Simulation summary

RhCu [I4$_1$/amd] by PBEsol -> resistivity ρ at 300 K 21.6 μΩ·cm
ordered W$_{0.25}$Mo$_{0.75}$N [P$\bar{3}$m1] by PBEsol -> resistivity ρ at 300 K 15.1 μΩ·cm
Ga$_3$NPAs [P3m1], at p = 15 GPa by PBEsol (remark: doubtful) -> resistivity ρ at 300 K 69.5 μΩ·cm
CaCu2GaSi [I4mm] by PBEsol -> resistivity ρ at 300 K 14.5 μΩ·cm